DFT results

compound & symmetry & theory & result \\
\hline
CrZn₄ & I4/m & r²SCAN & average partial charge on chromium by Bader partitioning 0.55 e; average partial charge on zinc by Bader partitioning -0.14 e \\
Na3Cd2RuO6 & C2/m & r²SCAN & average partial charge on sodium by Bader partitioning 0.87 e; average partial charge on cadmium by Bader partitioning 1.25 e; average partial charge on ruthenium by Bader partitioning 2.10 e; average partial charge on oxygen by Bader partitioning -1.20 e \\
BaCu(SO4)2 & P-1 & r²SCAN+U & average partial charge on barium by Bader partitioning 1.72 e; average partial charge on copper by Bader partitioning 1.41 e; average partial charge on sulfur by Bader partitioning 4.06 e; average partial charge on oxygen by Bader partitioning -1.41 e \\
C₆H₈AgBrN₂ & P2₁/c & r²SCAN+rVV10 & average partial charge on silver by Bader partitioning 0.51 e; average partial charge on carbon by Bader partitioning 0.22 e; average partial charge on nitrogen by Bader partitioning -1.20 e; average partial charge on hydrogen by Bader partitioning 0.15 e; average partial charge on bromine by Bader partitioning -0.64 e \\
Gd₃N₂S & P3̄m1 & r²SCAN & average partial charge on gadolinium by Bader partitioning 1.73 e; average partial charge on nitrogen by Bader partitioning -1.90 e; average partial charge on sulfur by Bader partitioning -1.41 e \\
Sc₅MgPd₆ & Immm & r²SCAN & average partial charge on scandium by Bader partitioning 1.60 e; average partial charge on magnesium by Bader partitioning 1.56 e; average partial charge on palladium by Bader partitioning -1.60 e \\
RbZn₂P₃O₁₀ & C2/c & r²SCAN & average partial charge on rubidium by Bader partitioning 0.92 e; average partial charge on zinc by Bader partitioning 1.41 e; average partial charge on phosphorus by Bader partitioning 3.87 e; average partial charge on oxygen by Bader partitioning -1.54 e \\
VCrAl & C2/m & r²SCAN & average partial charge on vanadium by Bader partitioning 0.33 e; average partial charge on chromium by Bader partitioning -0.39 e; average partial charge on aluminum by Bader partitioning 0.06 e \\
Na₂NbPN₄ & I4̄ & r²SCAN & average partial charge on sodium by Bader partitioning 0.86 e; average partial charge on niobium by Bader partitioning 2.39 e; average partial charge on phosphorus by Bader partitioning 3.57 e; average partial charge on nitrogen by Bader partitioning -1.92 e \\
Ba(O₂)₂ & C2 & r²SCAN & average partial charge on barium by Bader partitioning 1.66 e; average partial charge on oxygen by Bader partitioning -0.42 e \\
Hf5Ru4Ir & P4/mmm & r²SCAN & average partial charge on hafnium by Bader partitioning 1.61 e; average partial charge on ruthenium by Bader partitioning -1.56 e; average partial charge on iridium by Bader partitioning -1.84 e \\
Rb2LaYS4 & P2/m & r²SCAN+rVV10 & average partial charge on rubidium by Bader partitioning 0.80 e; average partial charge on lanthanum by Bader partitioning 1.92 e; average partial charge on yttrium by Bader partitioning 2.05 e; average partial charge on sulfur by Bader partitioning -1.39 e \\